Simulation summary

With r2SCAN molecular dynamics, we obtain for the recoil ejection of O from the surface of 2×1-reconstructed Si0.5Ge0.5(100) with one H on each dimer atom, modified by adding O at 6.5 per nm² (kick along the outward normal to the O atom, which has 2 O-Si bonds to the surface and lies 1.21 Å below the highest atom, 1.22 nm² cell at 0 K) (remark: not checked against measurements) an estimated residual outward kinetic energy of O after escape, for a recoil energy of 12.02 eV of 0.12 eV and an estimated residual outward kinetic energy of O after escape, for a recoil energy of 12.97 eV of 1.65 eV.